Simulation summary

Compound & Space group & Case & Functional & Change in volume [%] \\
\hline
PbZnTe2 & P-6m2 & at 1.5 GPa & PBE+D3(BJ) & -6.742 \\
Mg$_3$Al$_2$O$_6$ & #160 & pressure: 4 GPa & DFT-PBEsol & -2.332 \\
PbSiCTe & #160 & pressure: 2 GPa & r2SCAN+rVV10 & -6.658 \\
Sc$_8$AlInN$_{10}$ & #166 & pressure: 9 GPa & DFT-PBE & -4.071 \\